First-principles data

When SrLaAg₂Sn₂ in No. 164 is calculated with SevenNet-0 (machine-learned potential), the energy of formation is -0.6 eV per atom.
When NaBe₄As₃ in No. 123 is calculated with DFT-PBEsol, the energy of formation is -0.2 eV per atom.